HSE06 gives Al2VCl8 in C2/c a calculated band gap of 4.62 eV. r2SCAN shifted to the HSE06 gap predicts that tetragonal Li2HfTiIr2Sn2 in P-4m2 has a calculated onset energy in excess of the band gap Eg of 0.41 eV, a direct absorption onset at α = 10 μm⁻¹ of 2.33 eV, an α at 589 nm (direct transitions only) of 0.060 per μm and an ideal solar cell efficiency for a 0.5 μm thick absorber with direct absorption only of 15.2 %.